Computed values

HfS2O8 (Pnma)
functional: r2SCAN+rVV10
calculated band gap: 4.99 eV

Y2GeAs (R-3m)
functional: r2SCAN+rVV10
calculated band gap: 0.00 eV

GdLa2Si2(310) surface (P4/mbm)
functional: DFT (r2SCAN)
surface energy: 1.09 J/m2

Ga16Rh7Hf6(110) surface (Fm-3m)
functional: DFT (r2SCAN)
surface energy: 1.48 J/m2

AlSiTe3 (P-31m)
functional: r2SCAN+rVV10, quasi-harmonic to first order
mean linear thermal expansion at 300 K by r2SCAN: 10.6 10⁻⁶/K
mean linear thermal expansion from 300 to 1000 K by r2SCAN: 11.0 10⁻⁶/K
mean Grüneisen parameter at 300 K by r2SCAN: 0.54
thermal pressure coefficient at 300 K by r2SCAN: 0.71 MPa/K

Hg2SeS (P-4m2)
functional: DFT (r2SCAN)
volume: 27.7 Å³/atom

Ni2Ti4O (Fd-3m)
functional: DFT (r2SCAN)
shear modulus: 100 GPa
Young's modulus: 251 GPa
expt.: Ni2Ti4O (phase not stated): Young's modulus = 261.9 GPa (reaction phase in brazed joint, nanoindentation)

cubic antiperovskite Ca3SbN
functional: G0W0 from r2SCAN
calculated band gap by G0W0 to which the spectrum is moved: 1.46 eV
calculated band gap by G0W0: 1.46 eV